Simulation summary

Task: estimate the DFT (r2SCAN) result for CoPd7 (Fm-3m).
Answer: interband imaginary permittivity ε″ at 0.5 eV 74, interband imaginary permittivity ε″ at 0.75 eV 48, interband imaginary permittivity ε″ at 1 eV 43, interband imaginary permittivity ε″ at 1.25 eV 34, interband imaginary permittivity ε″ at 1.5 eV 27 and interband imaginary permittivity ε″ at 2 eV 18

Task: estimate the DFT (r2SCAN) result for Pt2Ni3 (R-3m, rhombohedral).
Answer: interband imaginary permittivity ε″ at 0.5 eV 88, interband imaginary permittivity ε″ at 0.75 eV 77, interband imaginary permittivity ε″ at 1 eV 48, interband imaginary permittivity ε″ at 1.25 eV 36, interband imaginary permittivity ε″ at 1.5 eV 31 and interband imaginary permittivity ε″ at 2 eV 21